Simulation summary

InGa₃As₃N (Pm), +1.2% [001] uniaxial strain / r²SCAN+D3(BJ)-ATM / atomic volume: 20.6 Å^3/atom
Li₂Ca₄PNSe₂ (I4/mmm) / r²SCAN+D3(BJ)-ATM / E_form: -1.40 eV/atom
AgZn₂BO₄ (I4̄2m) / r2SCAN / a: 4.756 Å / length of lattice vector c: 7.341 Å / ρ: 6.269 g/cm^3 / average nearest-neighbour interatomic distance: 1.719 Å
Ba₃P₂O₂Se₆ (P3̄m1) / PBEsol (remark: doubtful) / hole effective mass (harmonic mean over directions): 0.561 m_e